First-principles data

At the r²SCAN level, TaPt2Cu2 [C2/m, monoclinic] shows a ΔEf of -0.45 eV atom⁻¹. At the r2SCAN+rVV10 level, Ag3Br4 [I41/amd, tetragonal] shows an ε1 at 633 nm of 2.2 and an ε2 at 633 nm of 1.4. According to r²SCAN, MgScInS4 [Imma, orthorhombic] has a mean atomic volume of 21.9 Å3/atom. At the r²SCAN level, Sc6FeS2 [P-62m, hexagonal] shows an imaginary part of the interband dielectric function at 3 eV of 11 and an imaginary part of the interband dielectric function at 5 eV of 6.1.